Calculated properties

DFT-HSE06 predicts that Hf3TiNi4Ga2Bi2 (C2) has an energy of mixing from Hf2Ni2GaBi and Ti2Ni2GaBi in the I-42d structure of 7.362 meV/atom.